Simulation summary

formula  space group  case  functional  result
hexagonal sodium lithium carbonate (NaLiCO3)  P-62m, #189  N at the O position (5-fold site), substituted fraction x = 1/18  r²SCAN  net spin moment of the cell 1 μB; largest spin moment on one atom 0.436 μB
monoclinic ordered Zn0.6Cd0.2Hg0.2Se0.2Te0.8  Pm, #6  -  PBEsol  density 6.263 g/cm³; mean distance to the nearest neighbour 2.619 Å; lattice constant a 7.536 Å; lattice constant b 4.348 Å; lattice constant c 17.96 Å; β of the conventional cell 98.15 °
rhombohedral Cu2Ge2Ni3  R-3m, #166  neutral Cu vacancy defect, supercell of 28 atoms  r2SCAN+rVV10  density of states within about 0.4 eV of the Fermi level 0.483 states/eV per atom
hexagonal LuN2Nb  P63/mmc, #194  neutral Lu vacancy defect, supercell of 32 atoms  PBEsol  theoretical gap between filled and empty levels 0.000 eV